Compound  Space group  Case  Theory  Calculated energy gap [eV]
MgYZn  P-62m, hexagonal  -  HSE  0.00
AsPtSb  P2₁/c, monoclinic  (110) slab, 8.8 Å film  GGA-PBEsol  0.00
Ag5Al  P-3m1  (10-10) surface, 10.0 Å film  GGA-PBEsol  0.00
AgCuSr₂Zn  Cm, monoclinic  -  HISS  0.00